Q: What does DFT (LDA) give for a (100) film of TlHBr₂ (~7 Å thick, indexed on the ordered crystal's axes, outermost Br replaced by Cl)?
A: The conduction band minimum below the vacuum level is 3.7 eV.

Task: estimate the MS1 result for a neutral phosphorus monovacancy (V_P) (site 4 of 4) in monoclinic In₂GaBP₄ (Pm, no. 6) (32-atom simulation cell) (remark: doubtful: the moment doesn't fit the electron count, so bands are partly filled on this k-mesh).
Answer: calculated HOMO-LUMO gap 0.000 eV

Task: estimate the DFT-PBEsol result for a (001) slab of pyrite-type SiN₂ (8.9 Å thick film).
Answer: valence band maximum below the vacuum level 5.9 eV

Q: What does DFT-r2SCAN give for hexagonal SrZn₂ (P6/mmm, no. 191)?
A: The ΔE_f is -0.2 eV per atom.

Task: estimate the DFT-PBEsol result for orthorhombic Mo₂N (dimolybdenum nitride) (Pmmn, no. 59).
Answer: near-Fermi-level density of states (DOS, window half-width ≈ 0.2 eV) 0.369 states/eV per atom

Task: estimate the SevenNet-0 (machine-learned potential) result for orthorhombic CaPdNiAl₅ (Imm2, no. 44).
Answer: minimum optical phonon frequency ω_min at the Γ point (imaginary modes negative) 77.82 cm^-1

Q: What does SOGGA give for a (010) slab of monoclinic lanthanum cobalt manganite (10.8 Å thick film)?
A: The magnetic moment per atom is 0.6 μB per atom.

Task: estimate the DFT-HSE06 result for trigonal Rb₂LiIrH₆ (P-3m1, no. 164).
Answer: calculated energy gap 4.7 eV

Task: estimate the DFT-r2SCAN result for a (11-20) slab of rhombohedral Cr₂GaC (chromium gallium carbide) (R-3m, no. 166) (7.1 Å thick film).
Answer: calculated energy gap 0.0 eV
Experimentally, bulk Cr2GaC (Cr2AlC type, P63/mmc) has a band gap of 0 eV (a metal, no gap).

Q: What does DFT-r2SCAN give for tetragonal DyCoGa₅ (P4/mmm, no. 123) (remark: doubtful: the cells may be in different spin or electronic states, so their differences needn't come from the stated change)?
A: The near-Fermi-level density of states (DOS, window half-width ≈ 0.4 eV) is 0.784 states/eV per atom, the spin polarization around the Fermi energy is -64.08 % and the largest local magnetic moment (spin contribution) is 4.858 μB.

Task: estimate the DFT-HSE06 result for a (001) slab of tetragonal NbNiGe (I4/mmm, no. 139) (12.9 Å thick film).
Answer: calculated energy gap 0.0 eV

Q: What does DFT-PBEsol give for a neutral chlorine monovacancy (V_Cl) in cubic Cs₄Cl₃Br (Pm-3m, no. 221) (vs. pure elements, 32 atoms/cell)?
A: The defect formation enthalpy ΔH_f is 4.3 eV.